DFT results

- amorphous HfO2 film surface with an areal OH density of 6.7/nm², reaction HfCl4 → HfCl3* + Cl* at a full inhibitor layer of butyl(dimethylamino)dimethylsilane (bound by SiMe2(nBu)(NMe2) + H* → SiC6H15* + C2H7N; 2.5 per nm²), supercell area of 1.19 nm²: ωB97M-V//r2SCAN+rVV10 (remark: not checked against measurements; in the adsorbed product the ligand only bridges to the surface; one patch of a glass that a learned potential made; other bonds change too) reaction energy (from the separated reactants to the adsorbed products) -1.87 eV